When GaSbO4 [I41md] is calculated with the study of doping limits (r2SCAN+rVV10, against HSE06's band edges), the E_pin(p-type) − E_VBM is 1.60 eV and the n-type doping limit below the CBM is -0.69 eV.